Calculated properties

DFT-r2SCAN gives TaNiPd (Cmcm, No. 63) a C$_{abs}$/V of a small sphere in water (400–700 nm) of 11 μm²/μm³ and a C$_{abs}$/V of a small sphere in water (700–1350 nm) of 5.1 μm²/μm³.

DFT-r2SCAN gives CeHO (R$\bar{3}$m, No. 166) a nearest-neighbour Ce–O distance of 2.37 Å and a nearest-neighbour Ce–H distance of 2.50 Å.

r²SCAN+U gives LiPbPuBr$_6$ (P$\bar{3}$1c, No. 163) a μ_0M_s of 0.20 T.

r²SCAN+rVV10 gives BaAg$_2$Se$_2$ (P$\bar{3}$m1, No. 164) an electron effective mass of 0.16 m₀.

DFT-r2SCAN predicts that Hf4BC2 (Cmcm) has a density of states at the Fermi energy including spin-orbit interaction of 0.42 per eV per atom and a cohesive energy E$_c$ including the spin-orbit interaction of 7.31 eV per atom.

r²SCAN+rVV10 gives LaZnInSe$_3$ (Pnma, No. 62) a theoretical smallest direct gap of 1.33 eV.

DFT-r2SCAN predicts that TiNb$_3$Mn$_8$ (Cm, No. 8) has an average volume of titanium atoms by Bader partitioning of 11.2 Å³, an average volume of niobium atoms by Bader partitioning of 16.5 Å³ and an average volume of manganese atoms by Bader partitioning of 14.2 Å³.

DFT-r2SCAN predicts that Co$_3$Ni (P$\bar{6}$m2, No. 187) has a stiffness coefficient c$_{11}$ of 392 GPa, a stiffness coefficient c$_{12}$ of 172 GPa, a stiffness coefficient c$_{13}$ of 124 GPa, a stiffness coefficient c$_{33}$ of 411 GPa and a stiffness coefficient c$_{44}$ of 93.5 GPa.

DFT-r2SCAN predicts that In2SnSiP4 (Fmm2) has a reflectance dip wavelength of 560 nm and a R$_{min}$ at the reflectivity dip of 36 %.

DFT-r2SCAN gives Ti4RhPt3 (Pm) a stiffness coefficient c$_{46}$ of 2.2 GPa.

r²SCAN+rVV10 gives C₈H₁₇NSSi (#2) an EFG V$_{zz}$ (S) of -19.0 ×10²¹ V/m², a S-site field-gradient asymmetry parameter of 0.92, a magnitude of C$_Q$(S) of 31.9 MHz and a highest S NQR frequency of 18.1 MHz.

DFT-r2SCAN predicts that LiSr$_2$Pt$_4$Si$_3$ (P$\bar{4}$m2, No. 115) has an Im ε$_{inter}$ at ħω = 0.5 eV of 80, an Im ε$_{inter}$ at ħω = 0.75 eV of 42, an Im ε$_{inter}$ at ħω = 1 eV of 32, an Im ε$_{inter}$ at ħω = 1.25 eV of 20, an Im ε$_{inter}$ at ħω = 1.5 eV of 20 and an Im ε$_{inter}$ at ħω = 2 eV of 9.2.

DFT-r2SCAN gives Na$_2$SO$_3$ (P$\bar{3}$, No. 147) an EFG V$_{zz}$ (S) of -20.1 ×10²¹ V/m², a S-site field-gradient asymmetry parameter of 0.00, a magnitude of C$_Q$(S) of 33.6 MHz, a highest S NQR frequency of 16.8 MHz, an EFG V$_{zz}$ (O) of 12.2 ×10²¹ V/m² and an O-site field-gradient asymmetry parameter of 0.03.

DFT-r2SCAN predicts that La$_2$MgSnC (P4/mmm, No. 123) has a centroid of the occupied Sn 5p PDOS (E$_F$ = 0) of -1.48 eV, a carbon 2p occupation number per atom of 3.6 and a centroid of the occupied C 2p PDOS (E$_F$ = 0) of -1.82 eV.

r²SCAN+rVV10 shifted to the HSE06 gap gives RbDyS$_2$ (R$\bar{3}$m, No. 166) a refractive index n (λ → ∞) of 2.15, an ε$_{inf}$ of 4.61, a refractive index at 589 nm of 2.24, a long-wavelength birefringence of 0.085, a birefringence at 589 nm of 0.106 and a V-number of 16.

DFT-r2SCAN predicts that Ra3Si2B6O16 (P-1) has an average volume of radium atoms by Bader partitioning of 26.6 Å³, an average volume of silicon atoms by Bader partitioning of 2.8 Å³, an average volume of boron atoms by Bader partitioning of 1.3 Å³ and an average volume of oxygen atoms by Bader partitioning of 14.5 Å³.

r²SCAN+rVV10 gives C$_{10}$H$_6$N$_2$O$_6$Re$_2$ (P2$_1$/m, No. 11) an average volume of rhenium atoms by Bader partitioning of 15.5 Å³, an average volume of carbon atoms by Bader partitioning of 10.9 Å³, an average volume of oxygen atoms by Bader partitioning of 18.8 Å³, an average volume of nitrogen atoms by Bader partitioning of 11.7 Å³ and an average volume of hydrogen atoms by Bader partitioning of 6.9 Å³.

r²SCAN+rVV10 predicts that HgSb$_2$Se$_4$ (C2/m, No. 12) has an E$_{form}$ of -0.3 eV per atom.

r²SCAN+rVV10 gives LaBi$_2$Sb$_2$ (Cmcm, No. 63) an avg. Bader charge (La) of 1.48 e, an avg. Bader charge (Bi) of 0.01 e and an avg. Bader charge (Sb) of -0.75 e.

DFT-r2SCAN predicts that AuCu3-type NpGa$_3$ has a magnetic moment of 0.0 μ_B/atom.

DFT-r2SCAN predicts that La$_2$Ir$_3$PdSn$_4$ (P$\bar{4}$m2, No. 115) has a theoretical band-gap energy of 0.0 eV.

DFT-r2SCAN gives Mg$_3$RhPt$_2$ (P$\bar{3}$m1, No. 164) a hyperbolic bandwidth of 0.00 eV and an average interband ε₂ between 800 and 2500 nm of 35.

r²SCAN+U predicts that Eu2NiMnO6 (P21/c) has an average volume of europium atoms by Bader partitioning of 14.4 Å³, an average volume of nickel atoms by Bader partitioning of 8.1 Å³, an average volume of manganese atoms by Bader partitioning of 6.5 Å³ and an average volume of oxygen atoms by Bader partitioning of 11.3 Å³.

DFT-r2SCAN predicts that Cr$_3$RuIr$_4$ (Pmma, No. 51) has a volume per atom of 14 Å³ per atom.